First-principles data

Within r2SCAN+rVV10, the reaction Zr-O-H* + ZrCl4 → Zr-O-ZrCl3* + HCl (next cycle's ligand exchange; following O-H* + ZrCl4 → O-ZrCl3* + HCl and then O-ZrCl3* + H2O → O-ZrCl2(OH)* + HCl and then O-ZrCl2(OH)* + H2O → O-ZrCl(OH)2* + HCl and then O-ZrCl(OH)2* + H2O → O-Zr(OH)3* + HCl; the grafted Zr is bonded to one O and one OH of the surface) on α-cristobalite SiO₂(101) at a hydroxyl coverage of 4.9 nm⁻² (one OH per silanol Si) (1.63 nm² cell) (remark: charges from the smooth valence density) is found to have an atoms-in-molecules (Bader) charge on the reacting oxygen in the activated complex of -1.26 e, an atoms-in-molecules (Bader) charge on the reacting hydrogen in the activated complex of 0.44 e, an atoms-in-molecules (Bader) charge on the reacting zirconium in the activated complex of 2.49 e and an atoms-in-molecules (Bader) charge on the reacting chlorine in the activated complex of -0.44 e.